Calculated properties

| Crystal | Symmetry | Case | Method | Remark | Result |
|---|---|---|---|---|---|
| Al1 Ga1 In2 P4 | Pm | neutral Al vacancy (V_Al) (site 2 of 2), relative to the pure elements, supercell of 32 atoms | r2SCAN meta-GGA | doubtful: the cell, or its vacuum, may be too small for this result | ΔE_f 4.2 eV |
| Sr2Pt4GaAl3 | C222 | K substituting for Sr, 1 in 6 | HSE03 | - | near-Fermi-level density of states (DOS, window half-width ≈ 0.4 eV) 0.371 states/eV per atom |